DFT results

Crystal	Symmetry	Case	Theory	Ionization potential [eV]
GeSc2Te4	I-4m2, No. 119	(100) slab, 8.7 Å film	PBEsol	4.7